{"formula": "CaWO4", "sg": "P2/c, monoclinic", "case": "(010) surface, 5.8 Å thick layer", "xc": "MACE-MPA-0 (machine-learned potential)", "surface energy γ [J m⁻²]": 0.46}
{"formula": "HfPt4Se10", "sg": "P-3m1, trigonal", "xc": "r²SCAN+D3(BJ)", "density of states within about 0.4 eV of the Fermi energy [states/eV per atom]": 0.161}
{"formula": "ordered Bi2S0.5TeSe1.5", "sg": "Cm, monoclinic", "xc": "HSE06+D3", "energy of mixing ΔE_mix (reference states: Bi4STe5 and Bi4SSe5, both in space group Cm) [meV atom⁻¹]": 12.11}
{"formula": "MgLaPd2Al", "sg": "P4/nmm, tetragonal", "case": "(100) surface, 6.4 Å thick layer", "xc": "HISS", "remark": "doubtful: it includes the strain energy of another functional's geometry", "surface energy γ [J m⁻²]": 1.10}
{"formula": "CrPO5", "case": "isolated sheet", "xc": "r2SCAN", "ionization potential (IP) [eV]": 7.65}
{"formula": "Pt7Ag5", "sg": "Pmm2, orthorhombic", "case": "neutral Pt_Ag defect (next to 5 Ag and 7 Pt), 36-atom host supercell, Pt-rich regime", "xc": "PBEsol", "formation enthalpy [eV]": 0.16}
{"formula": "Ga4N3As", "sg": "Pm", "case": "neutral N vacancy (site 3 of 3), 32-atom cell, from the pure elements", "xc": "HSE06", "remark": "doubtful: it includes the strain energy of another functional's geometry", "formation enthalpy [eV]": 1.93}
{"formula": "Cu3AgZn2Si2S8", "sg": "P1, triclinic", "xc": "PET-OMat-S+D3(BJ) (machine-learned potential)", "compression modulus [GPa]": 83}
{"formula": "Hf2Sn2PtSe10", "sg": "Cm, monoclinic", "case": "isolated sheet, 1L", "xc": "r2SCAN", "ionization potential (IP) [eV]": 5.99}
{"formula": "Mg3Cd4S6Se", "sg": "Cm, monoclinic", "case": "Cl_S defect (site 2 of 6), 1 of 12 replaced", "xc": "r2SCAN", "substitution energy E_sub [eV]": 1.18}
{"formula": "MgCu3Zn2", "case": "(10-10) film, about 11 Å thick, with Ni for the outermost Cu", "xc": "r2SCAN", "density of states within about 0.2 eV of the Fermi energy [states/eV per atom]": 0.388}
{"formula": "Ga3Al3P2As4", "sg": "Pmm2, orthorhombic", "case": "Sn_Ga defect (next to 3 As and 1 P), 1 of 6 replaced", "xc": "PET-OMat-S (machine-learned potential)", "substitution energy E_sub [eV]": 1.07}